[r2SCAN meta-GGA] Ta substituting for Al at the Σ3 (111)[1-10] symmetric tilt grain boundary in RuAl with the CsCl structure, solute on the roomiest Al site, 0.62 nm² of boundary per solute atom (remark: not checked against measurements): segregation energy from substitutional solution in the RuAl bulk (negative when the solute is bound) = 0.72 eV
[r2SCAN meta-GGA] Cu occupying Al sites at the coincidence-lattice interface of RuAl(110) against N-terminated TiN(111), most compressed Al site substituted (one solute per 1.64 nm²), 13:21 commensurate cells, misorientation 11.3°, TiN strains 1.7% and -1.2% (remark: not checked against measurements; an idealized interface, with no sites tried inside the TiN): segregation energy from substitutional solution in the RuAl bulk (negative when the solute is bound) = -0.09 eV